interstitial V in amorphous TiB2 (largest-void insertion with ionic relaxation, mean of the per-site values) was studied in r2SCAN meta-GGA (remark: a learned potential made the glass), where its net atomic charge of V from Bader analysis, saddle point of the easiest hop equals 0.90 e, its Bader volume of V at the saddle point of the lowest-barrier hop equals 10.9 Å³, its local magnetic moment of V at the transition state of the lowest-barrier jump equals 0.9 Bohr magnetons and its first-neighbor distance of V at the saddle of the hop with the lowest activation energy equals 2.11 angstrom.
Vanadium (V, which isn't a vacancy) on Si's site next to interstitial H in 4H-SiC (space group P63mc) (4H polytype, charge +2, on the Si site with 4 C at 1.88 to 1.89 Å, atom: V with 4 C at 1.89 to 2.06 Å, 1 H at 1.93 Å and 3 Si at 2.52 Å, part of the defect) was studied in r2SCAN meta-GGA, where its ground-state partial charge on vanadium from Bader analysis equals 1.54 e.